Computed values

orthorhombic HfSrO3 (space group Pnma, orthorhombic), H interstitial by the study of a defect (r2SCAN, against HSE06's band edges) → E_f(defect) at EF = (EV + EC)/2 for the most favorable chemical potentials 1.23 eV
Ta5Al3B (space group P63/mcm) by r²SCAN → bulk modulus B 195 GPa
LaTiSbO6 (space group P312) by r²SCAN → G 56.6 GPa, modulus of elasticity 150 GPa
CeSrN2 (10-14) surface (space group R-3m, rhombohedral) by r²SCAN → ionization potential (IP) 3.1 eV